{"compound": "BBe2F2KO3", "space_group": "No. 155", "method": "r²SCAN+rVV10", "net magnetization [Bohr magnetons per atom]": 0.00}